Computed values

Q: What does harmonic transition-state theory on RPBE//rev-vdW-DF2 give for the surface reaction HCOOH(ad) → COOH(ad) + H(ad) on ethylbenzene-modified Ru(10-15) (1.8 molecules nm⁻²) (1.69 nm² cell, PhEt: ethylbenzene) (remark: the saddle is mainly another motion than the bond's breaking)?
A: The lg(k_rev/s⁻¹) at 300 °C, site-normalised, unit coverages is 4.3.